First-principles data

## lanthanum oxide La₂O (P4/mmm)
DFT (PBEsol) results
resistivity at 300 K: 32.2 μΩ cm

## stannite Cu2HgGeS4 (I-42m), -1% biaxial strain in the (110) plane
r2SCAN meta-GGA results
lattice constant a: 5.502 Å
lattice constant c: 10.39 Å
density: 5.582 g/cm³
mean distance to the nearest neighbour: 2.296 Å
shortest distance from Hg to its first shell of neighbours: 2.557 Å
longest distance from Hg to its first shell of neighbours: 2.562 Å
expt.: unstrained Cu2HgGeS4 (low-temperature tetragonal, I-42m): density = 5.5339 g/cm³ (calculated from X-ray cell); unstrained Cu2HgGeS4 (stannite, I-42m): a = 5.49, c = 10.55 Å (300 K)

## magnesium zinc sulfide MgZn₃S₄ (P-4m2), on the lattice of CdZn3S4
DFT (PBEsol) results
remark: without LO-TO splitting
top optical phonon: 387 cm⁻¹

## zinc telluride ZnTe (F-43m), +4.5% shear strain between [110] and [001]
DFT (PBEsol) results
theoretical band gap: 1.07 eV
expt.: unstrained ZnTe (zincblende, F-43m): band gap = 2.3 eV

## Ru₂CaS₂O₄ (C2)
MACE-MPA-0 (machine-learned potential) results
remark: doubtful: it relaxed to a cell whose proportions differ from the given one's by over 8%
transverse speed of sound in a polycrystal: 2.574 km/s
elastic Debye temperature: 346.2 K

## intermetallic VMo₃Cu₄Al₄ (I4mm)
vdW-DF-cx results
remark: doubtful: it includes the strain energy of another functional's geometry
energy of mixing from VCuAl and MoCuAl in the P4/nmm structure: 2.934 meV/atom

## intermetallic VAl (Cmmm)
PET-MAD-S 1.6 (machine-learned potential) results
volume: 14.1 Å³ per atom

## wolframite-type NiMoO4 (P2/c)
HSE06 hybrid DFT results
remark: not the ground state
volume: 10.6 Å³ per atom